First-principles data

compound	symmetry	method	remark	energy of mixing ΔE_mix (reference states: TaPt2Ni and VPt2Ni, both in space group I-4m2) [meV atom⁻¹]
TaVPt4Ni2	C222	r²SCAN+rVV10	doubtful: it includes the strain energy of another functional's geometry	0.381